First-principles data

crystal; space group; method; remark; result; measured
YVO8Se2; Aem2, orthorhombic; r²SCAN; has imaginary modes; "electronic dielectric constant 4.65; index of refraction 2.16; optical birefringence 0.552; below-gap reflectance 0.134; electronic dipole polarizability 20.3 Å³ per formula unit; max. polar LO freq. 986 cm⁻¹"; -
BaLaCuO4; I4mm; HSE; -; "electronic dielectric constant 7.46; index of refraction 2.73; optical birefringence 0.135; below-gap reflectance 0.215; electronic dipole polarizability 16.0 Å³ per formula unit"; -
CoMgCuF6; C2/c, monoclinic; HSE; -; "electronic dielectric constant 2.31; index of refraction 1.52; optical birefringence 0.029; below-gap reflectance 0.043; electronic dipole polarizability 7.27 Å³ per formula unit"; -
KGaI4; P21/c; HSE; -; "electronic dielectric constant 3.47; index of refraction 1.86; optical birefringence 0.041; below-gap reflectance 0.091; electronic dipole polarizability 27.0 Å³ per formula unit"; -
GaZnAsS; R3m, rhombohedral; HSE; -; "electronic dielectric constant 7.50; index of refraction 2.74; optical birefringence 0.117; below-gap reflectance 0.216; electronic dipole polarizability 13.9 Å³ per formula unit"; -
CdRb4Cl6; R-3c, rhombohedral; r2SCAN and r2SCAN+rVV10; -; "electronic dielectric constant 2.56; ionic contribution to the dielectric constant 2.92; index of refraction 1.60; optical birefringence 0.005; below-gap reflectance 0.053; electronic dipole polarizability 27.7 Å³ per formula unit"; refractive index = 1.58 (at 589 nm)
MnNiCa2O6; P312, trigonal; r2SCAN+U and HSE06; -; "electronic dielectric constant 4.53; ionic contribution to the dielectric constant 6.05; index of refraction 2.13; optical birefringence 0.649; below-gap reflectance 0.130; electronic dipole polarizability 16.0 Å³ per formula unit"; -
NdY3S6; P21/m; HSE; -; "electronic dielectric constant 5.96; index of refraction 2.44; optical birefringence 0.042; below-gap reflectance 0.175; electronic dipole polarizability 35.4 Å³ per formula unit"; -
SnHfGe2O7; C2, monoclinic; r²SCAN; has imaginary modes; "electronic dielectric constant 4.14; index of refraction 2.03; optical birefringence 0.085; below-gap reflectance 0.116; electronic dipole polarizability 18.2 Å³ per formula unit; max. polar LO freq. 909 cm⁻¹"; -
CoMoO3(SeO3)·H2O; P-1; r2SCAN+U and HSE06; -; "electronic dielectric constant 3.74; ionic contribution to the dielectric constant 6.16; index of refraction 1.93; optical birefringence 0.146; below-gap reflectance 0.101; electronic dipole polarizability 15.5 Å³ per formula unit"; -
MgCrF6; R-3; HSE; -; "electronic dielectric constant 2.35; index of refraction 1.53; optical birefringence 0.006; below-gap reflectance 0.044; electronic dipole polarizability 7.12 Å³ per formula unit"; -
ZnHgSeS; R3m, rhombohedral; HSE; -; "electronic dielectric constant 6.90; index of refraction 2.63; optical birefringence 0.064; below-gap reflectance 0.201; electronic dipole polarizability 15.1 Å³ per formula unit"; -
IrBiO4; C2/c, monoclinic; HSE; -; "electronic dielectric constant 15.9; index of refraction 3.99; optical birefringence 0.833; below-gap reflectance 0.359; electronic dipole polarizability 14.7 Å³ per formula unit"; -
Sc2CaO4; Fd-3m, cubic; r²SCAN; -; "electronic dielectric constant 3.78; ionic contribution to the dielectric constant 12.6; index of refraction 1.94; optical birefringence 0.000; below-gap reflectance 0.103; electronic dipole polarizability 10.7 Å³ per formula unit"; -
RuSnMnO6; P42nm, tetragonal; HSE; -; "electronic dielectric constant 7.19; index of refraction 2.68; optical birefringence 0.252; below-gap reflectance 0.208; electronic dipole polarizability 15.5 Å³ per formula unit"; -
Ag2GeF8; C2/m, monoclinic; r2SCAN+rVV10 and HSE06; -; "electronic dielectric constant 2.80; ionic contribution to the dielectric constant 4.71; index of refraction 1.67; optical birefringence 0.240; below-gap reflectance 0.063; electronic dipole polarizability 12.6 Å³ per formula unit"; -